DFT results

Formula  Space group  System  Functional  Result
ScTiZn  P4/nmm, No. 129  -  r2SCAN+SOC  density of states within about 0.2 eV of the Fermi energy 0.714 states/eV per atom
CuPt$_{4}$  I4/m, No. 87  +1.6% biaxial strain in the (001) plane, other dimensions held  HSE06  density of states within about 0.2 eV of the Fermi energy 0.631 states/eV per atom; strain energy 10.76 meV atom⁻¹; direction-averaged in-plane stress σ$_{ip}$ (positive for tension) 7.111 GPa
Zr$_{4}$Mo  C2/m, No. 12  on the lattice of Ta4Mo  PBEsol  density of states within about 0.2 eV of the Fermi energy 1.151 states/eV per atom; unscreened plasma energy averaged over polarisation directions 5.575 eV; product of resistivity and electron mean free path, averaged over directions 7.601 10⁻¹⁶ Ω m²
Mg5Y  Cmmm  +2.4% shear strain between [001] and [100]  PBEsol  density of states within about 0.2 eV of the Fermi energy 0.603 states/eV per atom; strain energy 1.386 meV atom⁻¹; shear component of the stress tensor 0.789 GPa